Relaxed structures from a DFT study of EtSH adsorbed on bare GaP(110)

They can include metastable forms and reference structures, such as a clean host or a free molecule. Learned potentials proposed many of the starting structures, and made any amorphous part.

A slab (C2Ga30H6P30S), relaxed in r2SCAN+rVV10 with the first 24 atoms held:
69
Lattice="11.5331 0 0 0 10.8735 0 0 0 29" pbc="T T F"
P 1.923 1.507 5
P 5.767 1.509 5
P 9.61 1.507 5
P 1.922 6.945 5.001
P 5.767 6.945 5
P 9.611 6.945 5.001
Ga 0 0.376 5.609
Ga 3.845 0.375 5.609
Ga 7.688 0.375 5.609
Ga 0 5.812 5.609
Ga 3.845 5.813 5.609
Ga 7.689 5.813 5.609
Ga 1.923 2.694 7.054
Ga 5.767 2.695 7.055
Ga 9.611 2.694 7.054
P 0 4.058 7.123
P 3.844 4.06 7.124
P 7.689 4.06 7.124
Ga 1.922 8.131 7.055
Ga 5.767 8.131 7.055
Ga 9.611 8.131 7.055
P 0 9.496 7.125
P 3.844 9.496 7.125
P 7.689 9.496 7.125
P 1.924 1.374 9.04
P 5.77 1.374 9.041
P 9.611 1.376 9.046
Ga 3.846 5.44 9.041
Ga 7.69 5.445 9.043
Ga 11.53 5.444 9.04
P 1.923 6.819 9.045
P 5.766 6.822 9.047
P 9.611 6.826 9.049
Ga 0.002 10.872 9.05
Ga 3.847 10.869 9.062
Ga 7.689 10.87 9.051
P 3.852 4.03 10.939
P 0.004 4.053 10.948
Ga 1.924 2.679 11.027
Ga 5.774 2.668 11.037
Ga 9.61 2.7 11.026
P 7.686 4.058 10.956
Ga 1.942 8.143 11.024
Ga 5.75 8.146 11.029
Ga 9.612 8.143 11.038
P 0.007 9.501 10.987
P 3.843 9.526 10.995
P 7.684 9.5 10.985
Ga 7.675 0.392 12.499
Ga 11.532 0.404 12.486
Ga 3.858 5.763 12.451
Ga 7.706 5.797 12.479
Ga 11.522 5.789 12.47
Ga 3.834 0.242 12.732
P 1.911 1.54 13.079
P 5.764 1.526 13.089
P 9.604 1.523 13.089
P 1.936 6.894 13.057
P 5.764 6.913 13.072
P 9.619 6.941 13.097
H 3.98 8.564 14.332
H 1.532 9.394 14.506
S 3.859 9.808 14.856
C 2.115 9.691 15.38
H 1.845 10.712 15.653
H 2.221 7.706 16.214
C 1.942 8.714 16.524
H 0.894 8.695 16.828
H 2.548 8.997 17.385

A slab (C2Ga30H6P30S), relaxed in r2SCAN+rVV10 with the first 24 atoms held:
69
Lattice="11.5331 0 0 0 10.8735 0 0 0 29" pbc="T T F"
P 1.923 1.507 5
P 5.767 1.509 5
P 9.61 1.507 5
P 1.922 6.945 5.001
P 5.767 6.945 5
P 9.611 6.945 5.001
Ga 0 0.376 5.609
Ga 3.845 0.375 5.609
Ga 7.688 0.375 5.609
Ga 0 5.812 5.609
Ga 3.845 5.813 5.609
Ga 7.689 5.813 5.609
Ga 1.923 2.694 7.054
Ga 5.767 2.695 7.055
Ga 9.611 2.694 7.054
P 0 4.058 7.123
P 3.844 4.06 7.124
P 7.689 4.06 7.124
Ga 1.922 8.131 7.055
Ga 5.767 8.131 7.055
Ga 9.611 8.131 7.055
P 0 9.496 7.125
P 3.844 9.496 7.125
P 7.689 9.496 7.125
Ga 3.847 0.003 9.042
Ga 7.686 0.004 9.046
Ga 11.527 0.008 9.041
P 1.921 1.379 9.043
P 5.765 1.385 9.046
P 9.607 1.387 9.049
Ga 0.001 5.436 9.048
P 1.922 6.813 9.039
P 5.769 6.814 9.045
P 9.611 6.814 9.046
Ga 3.847 5.436 9.059
Ga 7.688 5.435 9.051
P 3.851 9.471 10.945
Ga 1.94 2.711 11.015
Ga 5.749 2.709 11.028
Ga 9.61 2.707 11.035
P 0.004 4.065 10.984
P 3.842 4.088 10.985
P 7.682 4.064 10.983
Ga 1.924 8.119 11.025
Ga 9.607 8.138 11.028
P 0.003 9.494 10.952
P 7.68 9.49 10.961
Ga 5.766 8.098 11.051
Ga 3.87 0.334 12.457
Ga 7.701 0.363 12.476
Ga 11.515 0.357 12.475
Ga 7.663 5.823 12.504
Ga 11.522 5.846 12.48
Ga 3.813 5.656 12.741
P 1.938 1.462 13.051
P 5.771 1.489 13.077
P 9.614 1.509 13.097
P 5.745 6.944 13.101
P 1.903 6.978 13.071
P 9.594 6.957 13.089
H 3.449 3.042 14.172
H 1.38 4.273 14.68
S 3.762 4.22 14.784
C 2.092 4.462 15.486
H 2.034 5.517 15.752
H 1.918 2.497 16.36
C 1.855 3.542 16.667
H 0.856 3.717 17.07
H 2.583 3.717 17.459

A slab (C2Ga30H6P30S), relaxed in r2SCAN+rVV10 with the first 24 atoms held:
69
Lattice="11.5331 0 0 0 10.8735 0 0 0 29" pbc="T T F"
P 1.923 1.507 5
P 5.767 1.509 5
P 9.61 1.507 5
P 1.922 6.945 5.001
P 5.767 6.945 5
P 9.611 6.945 5.001
Ga 0 0.376 5.609
Ga 3.845 0.375 5.609
Ga 7.688 0.375 5.609
Ga 0 5.812 5.609
Ga 3.845 5.813 5.609
Ga 7.689 5.813 5.609
Ga 1.923 2.694 7.054
Ga 5.767 2.695 7.055
Ga 9.611 2.694 7.054
P 0 4.058 7.123
P 3.844 4.06 7.124
P 7.689 4.06 7.124
Ga 1.922 8.131 7.055
Ga 5.767 8.131 7.055
Ga 9.611 8.131 7.055
P 0 9.496 7.125
P 3.844 9.496 7.125
P 7.689 9.496 7.125
P 1.923 1.373 9.039
P 5.769 1.374 9.041
P 9.61 1.376 9.046
Ga 3.846 5.44 9.04
Ga 7.688 5.444 9.044
Ga 11.529 5.445 9.04
P 1.922 6.818 9.044
P 5.765 6.822 9.047
P 9.609 6.826 9.049
Ga 0.001 10.871 9.05
Ga 3.846 10.869 9.062
Ga 7.688 10.87 9.051
P 3.851 4.029 10.937
P 0.002 4.052 10.947
Ga 1.923 2.679 11.025
Ga 5.772 2.666 11.039
Ga 9.608 2.7 11.026
P 7.683 4.057 10.957
Ga 1.94 8.142 11.024
Ga 5.747 8.145 11.03
Ga 9.611 8.143 11.038
P 0.006 9.5 10.987
P 3.841 9.525 10.995
P 7.683 9.499 10.985
Ga 3.857 5.761 12.45
Ga 7.672 0.39 12.5
Ga 11.528 0.406 12.485
Ga 7.704 5.797 12.479
Ga 11.52 5.787 12.468
Ga 3.827 0.24 12.733
P 1.908 1.542 13.077
P 5.76 1.523 13.091
P 9.601 1.522 13.089
P 1.935 6.89 13.055
P 5.762 6.912 13.072
P 9.618 6.94 13.096
H 3.963 8.562 14.331
H 1.509 9.378 14.462
S 3.827 9.804 14.857
C 2.074 9.676 15.348
H 1.794 10.695 15.62
H 2.177 7.689 16.177
C 1.884 8.693 16.485
H 0.828 8.664 16.763
H 2.466 8.978 17.361
